First-principles data

MACE-MPA-0 (machine-learned potential) gives Cu6SiO8 (F-43m) a K0 of 45 GPa.
HISS gives BiSb3S4Te2 (Cm) (-2% uniaxial strain along [010]) a theoretical VBM–CBM gap of 1.0 eV.
PBEsol gives SrI2 (strontium diiodide) (P-62m) (remark: without LO-TO splitting) a highest-frequency Γ mode without LO–TO splitting of 124 cm⁻¹.
When In2Ge2O7 (C2/m) is measured, the band gap is 4.43 eV. evGW0@r²SCAN gives thortveitite-type indium digermanate a theoretical VBM–CBM gap of 4.4 eV.
LDA predicts that ZrAgGa2 (P4/mmm) has a D(E) averaged from about 0.2 eV below to about 0.2 eV above EF of 0.366 states/eV per atom.
r2SCAN gives ordered K0.5Na1.5HOCl (Pm) (remark: doubtful) a direction-averaged hole mass mh (harmonic mean) of 5.284 m_e.
PET-OMat-S (machine-learned potential) predicts that ordered Hg0.4Cd0.6S (R3m) has an E_f of -0.4 eV atom⁻¹.
r2SCAN gives ordered Cd0.75Hg0.25S (Cmmm) an E_f of -0.6 eV atom⁻¹.